DFT results

formula  space group  system  method  remark  weakest principal silicon-29 hyperfine coupling [MHz]  ²⁹Si hyperfine parameter A2 (principal values ordered by magnitude) [MHz]  ²⁹Si principal hyperfine coupling constant of largest magnitude [MHz]
4H-SiC  P63mc  Ge on Si's site next to a vacancy of C, 4H polytype, charge +1, spin 1/2, on the hexagonal site of Si and the quasi-cubic site of C, about Cs symmetry, nucleus: Si with 4 C at 1.87 to 1.88 Å, 3.07 Å from the atom with the most spin  hybrid DFT (HSE06)  the isotropic part lacks core polarization  -11.3  -12.2  -15.8